We ran r²SCAN on Ta4HgC2PS2 [P-6m2, #187] and found that its theoretical density is 10.25 g cm⁻³, its energy above the convex hull of competing phases is 12 meV atom⁻¹, its cohesive energy is 6.55 eV/atom and its density of states at the Fermi level is 0.29 per eV per atom.
When the (111) facet of (SF6)(F2) [C2/m, #12] is calculated with r2SCAN+rVV10, the γ_surf is 0.09 J/m^2.
When CdZnTe2 [I-42d] is calculated with the study of doping limits (r2SCAN, against HSE06's band edges), the p-type Fermi level limit above E_v is -0.41 eV and the n-type Fermi-level pinning position below the conduction band edge is -0.07 eV.
When Zn3Be8GaTe12 [P1, #1] is calculated with r2SCANh, the atomic volume is 24.7 Å³ per atom.
When Ni2Pt2H [R-3m] is calculated with r²SCAN (remark: the magnetic order is undecided), the site magnetic moment (max.) is 0.55 μ_B, the magnetization is 0.31 T, the absolute DOS spin polarization at E_F is 40 % and the E(lowest non-FM order) − E(FM) is 0.0 meV per magnetic atom.
When the (11-20) facet of Sr7V4O17 [R-3m, #166] is calculated with r2SCAN+rVV10, the γ_surf is 0.75 J/m^2.
When the (001) facet of Ni3Al4O9 [Cm, #8] is calculated with r²SCAN (remark: may be polar), the γ_surf is 1.49 J/m^2.
When the (100) facet of cubic CaGeO3 perovskite [Pm-3m, #221] is calculated with r2SCAN+rVV10 (remark: perhaps lowered by a distortion), the γ_surf is 1.42 J/m^2.